Simulation summary

crystal	functional	result
YOF(0001) (R-3m)/Ca4Sb2O(001) (I4/mmm)	r²SCAN+rVV10 with HSE06 band edges	valence band step from Ca4Sb2O to YOF -4.21 eV; conduction band step from Ca4Sb2O to YOF 1.09 eV
VFeSb(110) (F-43m)/HfO2(110) (Pca21)	r²SCAN+rVV10 with HSE06 band edges	valence band step from HfO2 to VFeSb 3.54 eV; conduction band step from HfO2 to VFeSb -1.06 eV
BeSe(110) (F-43m)/SrCu2O2(100) (I41/amd)	r²SCAN+rVV10 with HSE06 band edges	valence band step from SrCu2O2 to BeSe -1.90 eV; conduction band step from SrCu2O2 to BeSe -1.65 eV
BP(111)B (F-43m)/AlN(0001)A (P63mc)	r²SCAN+rVV10 with HSE06 band edges	valence band step from AlN to BP 2.84 eV; conduction band step from AlN to BP -0.857 eV
PbSe(100) (Fm-3m)/AcCl3(11-20) (P63/m), fit 2	r²SCAN+rVV10 with HSE06 band edges	valence band step from AcCl3 to PbSe 4.06 eV; conduction band step from AcCl3 to PbSe -1.91 eV
Fm-3m NaBr(100) on F-43m TaRuSb(110)	r²SCAN+rVV10 with HSE06 band edges	valence band step from TaRuSb to NaBr -3.53 eV; conduction band step from TaRuSb to NaBr 0.561 eV
BaSnO3(100) (Pm-3m)/CsO(011) (Immm)	r²SCAN+rVV10 with HSE06 band edges	valence band step from CsO to BaSnO3 -2.28 eV; conduction band step from CsO to BaSnO3 -2.92 eV
La2O2Te(103) (I4/mmm)/AlSb(110) (F-43m)	r²SCAN+rVV10 with HSE06 band edges	valence band step from AlSb to La2O2Te -1.07 eV; conduction band step from AlSb to La2O2Te -0.0102 eV
AlN(11-20) (P63mc)/TaON(100) (P21/c)	r²SCAN+rVV10 with HSE06 band edges	valence band step from TaON to AlN -0.909 eV; conduction band step from TaON to AlN 1.66 eV
Ca2SiO4(100) (Pnma)/AgTaF6(102) (P42/mcm)	r²SCAN+rVV10 with HSE06 band edges	valence band step from AgTaF6 to Ca2SiO4 -0.155 eV; conduction band step from AgTaF6 to Ca2SiO4 0.576 eV
Ba4As2O(001) (I4/mmm)/RbI(100) (Fm-3m)	r²SCAN+rVV10 with HSE06 band edges	valence band step from RbI to Ba4As2O 2.21 eV; conduction band step from RbI to Ba4As2O -1.26 eV
YF3(101) (Pnma)/TeO2(110) (P41212)	r²SCAN+rVV10 with HSE06 band edges	valence band step from TeO2 to YF3 -3.83 eV; conduction band step from TeO2 to YF3 2.35 eV